Simulation summary

Task: estimate the r2SCAN+rVV10 result for the band of the symmetric Si-C stretch of CH3 bonded to Si (mixed with the symmetric Si-O stretch of O bonded to two Si; one mode per cell) at the reacting site before the step O-SiMe3* + WF6 → O-WF5* + SiMe3F (earlier: SiMe3(NMe2) binds at O-H and loses NMe2 as HNMe2) on α-cristobalite SiO2(101) with 4.9 single silanols per nm² (1.6 nm² cell) (remark: less sure, as it couples to atoms that were held).
Answer: contribution of the assigned motion to the band 72 %